Calculated properties

| crystal | case | method | remark | shortest bond length Ti-N [Å] | longest bond length Ti-N [Å] | bond length Ti-Cl (to the adsorbate) [Å] |
|---|---|---|---|---|---|---|
| bare TiN(100) | surface Ti atom (bonded to 5 N, and to Cl of the adsorbate; level with the adsorbate-free surface's top heavy atom; one of 3 alike) beside intact adsorbed MoOCl4, coverage 0.86 per nm² | r²SCAN+rVV10 | partly dissociated, with a bond stretched by over 18%; may be in another magnetic state | 2.10 | 2.16 | 2.42 |